Computed values

## Cr2Se3 [P-31c], substitutional Zn on the Cr site (ZnCr) (site 2 of 3), 1 in every 16 substituted
r2SCAN results
N(E) within ~0.4 eV of EF: 0.223 states/eV per atom
total spin magnetic moment of the cell: 44.05 μB
largest local magnetic moment (spin contribution): 3.151 μB

## MgTi4O8 [I-4m2], neutral Mg antisite on the Ti site (MgTi), 26 atoms/cell
r2SCAN results
N(E) within ~0.4 eV of EF: 0.283 states/eV per atom

## Au3Sn3Bi2Sb [P1]
vdW-DF2 results
N(E) within ~0.4 eV of EF: 0.479 states/eV per atom

## CaNi2SiAs [I4mm], neutral As interstitial, 25-atom cell
PBEsol results
N(E) within ~0.4 eV of EF: 0.451 states/eV per atom

## AgCu4 [I4/mmm], substitutional Ni on the Cu site (NiCu) (next to 12 Cu), 1 in every 20 substituted
r2SCAN+rVV10 results
N(E) within ~0.4 eV of EF: 0.304 states/eV per atom

## Fe6BGe2 [P-62m], neutral Ge vacancy, 27-atom cell
r2SCAN results
N(E) within ~0.4 eV of EF: 0.524 states/eV per atom
DOS spin polarization near EF: -57.15 %
total spin magnetic moment of the cell: 42.74 μB
largest local magnetic moment (spin contribution): 2.684 μB

## Zr2PtPdAl2 [P-6m2], neutral Zr vacancy, 36-atom cell
LDA results
N(E) within ~0.4 eV of EF: 0.628 states/eV per atom

## CuGeAsTe [R3m]
LDA results
N(E) within ~0.4 eV of EF: 0.294 states/eV per atom

## Hf3S3Se2Te [P3m1], substitutional Bi on the Te site (BiTe), 1 in every 4 substituted
vdW-DF-cx results
N(E) within ~0.4 eV of EF: 0.211 states/eV per atom

## double perovskite Ca3ReO6
r2SCAN results
N(E) within ~0.4 eV of EF: 0.247 states/eV per atom
DOS spin polarization near EF: 89.47 %
largest local magnetic moment (spin contribution): 0.529 μB

## PdNi4In [F-43m], substitutional Pb on the In site (PbIn), 1 in every 4 substituted
r2SCAN results
N(E) within ~0.4 eV of EF: 1.078 states/eV per atom

## CaZnGa3 [I-4m2]
PBEsol results
N(E) within ~0.4 eV of EF: 0.222 states/eV per atom

## SrMgPdZn [R3m]
PBEsol results
N(E) within ~0.4 eV of EF: 0.494 states/eV per atom

## Mn2SiGe3 [Amm2]
r2SCAN results
remark: not the ground state; doubtful: the cell isn't fully relaxed
N(E) within ~0.4 eV of EF: 0.415 states/eV per atom
DOS spin polarization near EF: -0.58 %
frequency of the highest optical mode at Γ in the computed cell: 351.6 cm-1
largest local magnetic moment (spin contribution): 1.906 μB
mL (most magnetic element): 0.015 μB
excess enthalpy over a mechanical mixture of I4/mmm MnSi2 and I4/mmm MnGe2: 84.22 meV per atom

## B2 RuAl [Pm-3m]
BEEF-vdW results
N(E) within ~0.4 eV of EF: 0.775 states/eV per atom

## YSc2CBi [P2/m]
r2SCAN results
N(E) within ~0.4 eV of EF: 0.723 states/eV per atom

## PdNiZn5 [P4/mmm], substitutional Au on the Zn site (AuZn) (14-fold site), 1 in every 20 substituted
optPBE-vdW results
N(E) within ~0.4 eV of EF: 0.361 states/eV per atom

## RuRhAl2 [Fm-3m], neutral Al-on-Rh antisite, 32-atom cell
optB88-vdW results
remark: doubtful
N(E) within ~0.4 eV of EF: 0.241 states/eV per atom

## WAs2 [C2/m], substitutional Zn on the W site (ZnW), 1 in every 12 substituted
PBEsol results
N(E) within ~0.4 eV of EF: 0.394 states/eV per atom

## Ca2Pt3InAl4 [P-4m2], neutral In interstitial, 30-atom cell
PBEsol results
N(E) within ~0.4 eV of EF: 0.429 states/eV per atom

## V8Rh [I4/mmm]
HISS results
N(E) within ~0.4 eV of EF: 0.835 states/eV per atom

## AuCu2Zn [Pmmm]
HSEsol results
N(E) within ~0.4 eV of EF: 0.233 states/eV per atom

## MgRh6SiAs3 [P-6m2]
HSE06 results
N(E) within ~0.4 eV of EF: 0.322 states/eV per atom

## MgZrPtAg [F-43m], substitutional Ta on the Zr site (TaZr), 1 in every 8 substituted
HSE06 results
N(E) within ~0.4 eV of EF: 0.510 states/eV per atom